Simulation summary

| crystal | case | functional | remark | result |
|---|---|---|---|---|
| diamond cubic Si | Te–Al defect pair (TeSi–AlSi), charge 0, spin 1/2, about C3v symmetry, nucleus: Si with 4 Si at 2.36 Å, 4.26 Å from the atom with the most spin, mean of 3 alike | PBEsol on HSE06 geometries | the cell is far too small for this state | site spin magnetisation (Voronoi-cell integration) 0.003 electrons |
| O_i near the a-ZrO2/a-Al2O3 interface | interface 1, 4.3 Å into a-ZrO2, charge +2: bonded to 1 O + 2 Zr, charge -2: bonded to 3 Zr | HSE06 hybrid DFT | one site in one model | spin-only total magnetic moment of the supercell, charge state -1 1 μ_B; d(O–Zr), shortest bond of the O atom, q = -1 2.095 Å; IAO partial charge on O (charge state -1) -0.73 e; peak single-atom spin from Hirshfeld population analysis, on O, in the -1 charge state 0.61 μ_B |
| amorphous oxide of In and Zn in the atomic ratio 2:1 | O atom (bonded to 3 In and 1 Zn; 2.69 Å from the defect) at interstitial H (charge -1; as H on metal; nearest metals Zn at 1.6 Å, Zn at 2.4 Å, In at 2.7 Å, In at 3.3 Å and In at 3.4 Å) | r2SCAN meta-GGA | such values missed their lab check; a learned potential made the glass; usually not the lowest form at this charge | ¹⁷O quadrupolar coupling constant C_Q -1.70 MHz; electric field gradient asymmetry parameter 0.07 |
| gaseous Y(NCO)3 | name: tris(isocyanato)yttrium | binary-encounter-Bethe (BEB) theory on Hartree-Fock orbitals with an ωB97M-V threshold | not checked against measurements | ionization rate constant Kiz for Maxwellian electrons at Te = 2 eV 1.8e-16 m³/s; ionization rate constant Kiz for Maxwellian electrons at Te = 3 eV 1.8e-15 m³/s; ionization rate constant Kiz for Maxwellian electrons at Te = 5 eV 1.4e-14 m³/s; ionization rate constant Kiz for Maxwellian electrons at Te = 10 eV 8.4e-14 m³/s |
| interstitial Sb in amorphous Ru72B28 | largest interstitial voids as initial sites, relaxed, arithmetic mean over sites | r2SCAN meta-GGA | a learned potential made the glass | Bader charge of Sb at the saddle point of the lowest-barrier hop 0.55 e; atomic volume of Sb from Bader analysis, saddle point of the easiest hop 15.5 Å3; local moment on the Sb atom at the top of the lowest migration barrier 0 μ_B; d_min(Sb–X), X = any atom, at the lowest-energy-barrier saddle point 2.47 Å |
| an extra Fe atom in organosilicate glass (SiCOH) with one methyl group to each Si | charge +2, Fermi level at mid-gap, mean over cells' lowest sites | r2SCAN+rVV10 on r2SCAN geometries | not checked against measurements; the glass is a bond-switching model | incorporation energy with respect to bulk Fe 4.27 eV; solution energy (atomic Fe reference) -0.62 eV |
| initially bare monoclinic HfO2(-111), then modified (O replaced by S: 3.1 per nm²) | recoil ejection of HfS from the surface, kick along the outward normal to the group HfS as a whole with ligands that it shared with its neighbours, which has 4 Hf-O, 1 Hf-S and 1 S-Hf bonds to the surface and whose Hf lies 1.48 Å below the highest atom, 1.31 nm² cell at 0 K, one trajectory after a recoil of 17.27 eV | r2SCAN molecular dynamics | may be off, as the trajectory didn't conserve energy well | potential energy change ΔV at 14.43 fs along the trajectory 1.88 eV; potential energy change ΔV at 29.12 fs along the trajectory 3.97 eV; potential energy change ΔV at 42.4 fs along the trajectory 5.74 eV; potential energy change ΔV at 60.1 fs along the trajectory 7.99 eV; potential energy change ΔV at 80.83 fs along the trajectory 9.75 eV; potential energy change ΔV at 107.83 fs along the trajectory 11.11 eV |
| a free-standing (011) film of 8 cation layers cut from polar orthorhombic (Pca21) Hf0.5Zr0.5O2 | polar axis c, Hf and Zr in alternate planes, with 1 HCl taken up on each face per 37 Å² cell | PBEsol on r2SCAN+rVV10 geometries | not checked against measurements; it may have no barrier to the lower form; sensitive to the arrangement of H; only metastable | vacuum level difference between the polar faces (positive minus negative) -1.81 eV |
| bare rutile GeO2(110) | ordered monolayer of the sulfonic acid C6H6O3S (R-SO3H → RSO3* + H*, R = phenyl, H* on a surface anion), 4.2 molecules per nm², 3 per cell | rev-vdW-DF2 | sensitive to the slab's thickness; not every molecule is bonded to the surface; protons moved, so the layer isn't quite the equation's product | average number of molecule–surface bonds 1 per molecule; average adsorbate–substrate bond length d(O–Ge) 1.99 Å |
| gaseous TiCl4(thf) | name: tetrachloro(tetrahydrofuran)titanium | G0W0@ωB97X-D3(BJ)//ωB97X-D3(BJ) | not checked against measurements | EB of occupied level 1 (numbered from the HOMO, degenerate levels grouped) 10.8 eV; EB of occupied level 2 (numbered from the HOMO, degenerate levels grouped) 11.1 eV; EB of occupied level 3 (numbered from the HOMO, degenerate levels grouped) 11.4 eV; EB of occupied level 4 (numbered from the HOMO, degenerate levels grouped) 11.4 eV; EB of occupied level 5 (numbered from the HOMO, degenerate levels grouped) 12.1 eV; EB of occupied level 6 (numbered from the HOMO, degenerate levels grouped) 12.5 eV |
| hydroxylated α-Al2O3(0001) surface with 15.3 bridging OH groups per nm² | Al atom (bonded to 3 O, and to O of the surface) of intact adsorbed Al(OiPr)3, 0.73 nm⁻² coverage | r2SCAN ΔSCF on r2SCAN+rVV10 geometries | its lab check passed, but had no case like this | Al 2p3/2 binding energy shift relative to the substrate peak 0.71 eV; Al 2p3/2 XPS shift due to initial-state effects, measured from the substrate's own peak 0.36 eV; final-state component of the Al 2p3/2 CLS (referenced to the substrate line) 0.35 eV |
| bulk ZnO (P63mc) in which hafnium occupies 6.25% of the zinc positions (impurity density 2.6×10²¹ cm⁻³) | periodic impurity array (q = 0), undoped r2SCAN latt. params., site sym. 3m, w/o SOC | HSE06 on r2SCAN geometries | this method missed its lab check; another form is close in energy, and other methods may prefer it | calculated host band gap change from the same number of free electrons alone (jellium countercharge, no dopant atoms) -0.489 eV; blue shift of the absorption edge of the undoped host at the same electron concentration in jellium 2.499 eV; m*_opt (undoped host + jellium, same electron concentration) 0.632 mₑ; bare plasma frequency ωp of the dopant-free host with equally many electrons in jellium 3.40 eV |